First-principles data

formula & system & theory & result \\
\hline
gaseous Ru(chd) & name: (1,3-cyclohexadiene)ruthenium & ωB97X-D3(BJ) & Hirshfeld charge on the Ru atom 0.30 e; Hirshfeld charge on the 1,3-cyclohexadiene ligand -0.30 e \\
gaseous RuF2Cl⁻ & quintet, anion of: chlorodifluororuthenium & ωB97X-D3(BJ) & Hirshfeld charge on the Ru atom 0.36 e; Hirshfeld charge on each F atom -0.45 e; Hirshfeld charge on the Cl atom -0.47 e; Hirshfeld spin population on the Ru atom 3.40; Hirshfeld spin population on each F atom 0.20; Hirshfeld spin population on the Cl atom 0.20 \\
gaseous Ru(NMe2)3⁺ & singlet, cation of: tris(dimethylamido)ruthenium & ωB97X-D3(BJ) & Hirshfeld charge on the Ru atom 0.56 e; least positive Hirshfeld charge on one dimethylamido ligand 0.14 e; most positive Hirshfeld charge on one dimethylamido ligand 0.17 e \\
gaseous Ru(Me-amd)2(CO)⁻ & doublet, rearranged, anion of: carbonylbis(N,N'-dimethylacetamidinato)ruthenium & ωB97X-D3(BJ) & Hirshfeld charge on the Ru atom 0.26 e; Hirshfeld spin population on the Ru atom 0.92 \\
gaseous Ru(allyl)(CO) & name: (allyl)(carbonyl)ruthenium & ωB97X-D3(BJ) & Hirshfeld charge on the Ru atom 0.34 e; Hirshfeld charge on the allyl ligand -0.17 e; Hirshfeld charge on the carbonyl ligand -0.17 e; Hirshfeld spin population on the Ru atom 1.00; Hirshfeld spin population on the allyl ligand 0.01; Hirshfeld spin population on the carbonyl ligand -0.01 \\
gaseous RuH(CO)4⁺ & singlet, cation of: tetracarbonylhydridoruthenium & ωB97X-D3(BJ) & Hirshfeld charge on the Ru atom 0.39 e; Hirshfeld charge on the H atom 0.00 e; Hirshfeld charge on each carbonyl ligand 0.15 e \\
gaseous Ru(PF3)2⁻ & doublet, anion of: bis(trifluorophosphine)ruthenium & ωB97X-D3(BJ) & Hirshfeld charge on the Ru atom -0.10 e; Hirshfeld charge on each trifluorophosphine ligand -0.45 e; Hirshfeld spin population on the Ru atom 1.00; Hirshfeld spin population on each trifluorophosphine ligand 0.00 \\
gaseous RuHF⁻ & quartet, anion of: fluorohydridoruthenium & ωB97X-D3(BJ) & Hirshfeld charge on the Ru atom -0.25 e; Hirshfeld charge on the H atom -0.27 e; Hirshfeld charge on the F atom -0.48 e; Hirshfeld spin population on the Ru atom 2.87; Hirshfeld spin population on the H atom 0.03; Hirshfeld spin population on the F atom 0.10 \\
gaseous Ru(CO)2(PMe3) & name: dicarbonyl(trimethylphosphine)ruthenium & ωB97X-D3(BJ) & Hirshfeld charge on the Ru atom 0.03 e; least positive Hirshfeld charge on one carbonyl ligand -0.18 e; most positive Hirshfeld charge on one carbonyl ligand -0.11 e; Hirshfeld charge on the trimethylphosphine ligand 0.25 e \\
gaseous RuCl(NH2)⁻ & quartet, anion of: amidochlororuthenium & ωB97X-D3(BJ) & Hirshfeld charge on the Ru atom -0.10 e; Hirshfeld charge on the Cl atom -0.50 e; Hirshfeld charge on the amido ligand -0.40 e; Hirshfeld spin population on the Ru atom 2.73; Hirshfeld spin population on the Cl atom 0.12; Hirshfeld spin population on the amido ligand 0.15 \\
gaseous Ru(CO)(PH3)⁺ & doublet, cation of: carbonyl(phosphine)ruthenium & ωB97X-D3(BJ) & Hirshfeld charge on the Ru atom 0.55 e; Hirshfeld charge on the carbonyl ligand 0.04 e; Hirshfeld charge on the phosphine ligand 0.41 e; Hirshfeld spin population on the Ru atom 0.99; Hirshfeld spin population on the carbonyl ligand 0.00; Hirshfeld spin population on the phosphine ligand 0.01 \\
gaseous RuI(CO)3⁻ & singlet, anion of: tricarbonyliodoruthenium & ωB97X-D3(BJ) & Hirshfeld charge on the Ru atom 0.05 e; Hirshfeld charge on the I atom -0.43 e; least positive Hirshfeld charge on one carbonyl ligand -0.23 e; most positive Hirshfeld charge on one carbonyl ligand -0.20 e \\
gaseous Ru(allyl)(CO)2⁻ & singlet, anion of: (allyl)dicarbonylruthenium & ωB97X-D3(BJ) & Hirshfeld charge on the Ru atom 0.04 e; Hirshfeld charge on the allyl ligand -0.40 e; Hirshfeld charge on each carbonyl ligand -0.32 e \\
gaseous Ru(CO)⁺ & quartet, cation of: carbonylruthenium & ωB97X-D3(BJ) & Hirshfeld charge on the Ru atom 0.86 e; Hirshfeld charge on the carbonyl ligand 0.14 e; Hirshfeld spin population on the Ru atom 2.97; Hirshfeld spin population on the carbonyl ligand 0.03 \\
gaseous RuCpCl(CO) & name: carbonylchloro(cyclopentadienyl)ruthenium & ωB97X-D3(BJ) & Hirshfeld charge on the Ru atom 0.31 e; Hirshfeld charge on the cyclopentadienyl ligand 0.07 e; Hirshfeld charge on the Cl atom -0.34 e; Hirshfeld charge on the carbonyl ligand -0.04 e \\
gaseous RuF2(CO)4 & name: tetracarbonyldifluororuthenium & ωB97X-D3(BJ) & Hirshfeld charge on the Ru atom 0.41 e; Hirshfeld charge on each F atom -0.37 e; least positive Hirshfeld charge on one carbonyl ligand 0.03 e; most positive Hirshfeld charge on one carbonyl ligand 0.14 e \\